At the r2SCAN molecular dynamics level, the O recoil in indium gallium zinc oxide InGaZnO$_4$ (layered Ga/Zn-ordered structure (b < a < c), 1 Ga + 3 In bonded neighbours, 182-atom box, T = 0 K, kick [-1 0.49 -0.37], 60° off the nearest bond direction, miss distance 0.8 Å to the Zn atom 3.7 Å ahead, single 20.6 eV run) (remark: may be off, as a trajectory didn't conserve energy well; may depend on the k-points and the cell's size) shows a ΔE$_{pot}$ at 314.73 fs (relative to the pristine crystal) of 12.88 eV, a ΔE$_{pot}$ at 468.48 fs (relative to the pristine crystal) of 10.86 eV and a ΔE$_{pot}$ at 700.97 fs (relative to the pristine crystal) of 8.94 eV.
At the r2SCAN molecular dynamics level, a recoiling Se atom in WSe2 (2H polytype, bonded to 3 W, 150-atom cell at 0 K, at r2SCAN+rVV10's lattice, kicked about 3° off the line of one of its bonds, towards that neighbour, 3° from pointing at a bonded neighbour, 46° from the c axis, on a line that passes 0.1 Å from the W atom 2.5 Å ahead, one trajectory after a recoil of 35.7 eV) shows a ΔE$_{pot}$ at 63.45 fs (relative to the pristine crystal) of 13.15 eV, a ΔE$_{pot}$ at 93.94 fs (relative to the pristine crystal) of 22.05 eV, a ΔE$_{pot}$ at 137.82 fs (relative to the pristine crystal) of 26.88 eV, a ΔE$_{pot}$ at 208.29 fs (relative to the pristine crystal) of 25.76 eV, a ΔE$_{pot}$ at 310.75 fs (relative to the pristine crystal) of 22.03 eV and a ΔE$_{pot}$ at 465.52 fs (relative to the pristine crystal) of 20.63 eV.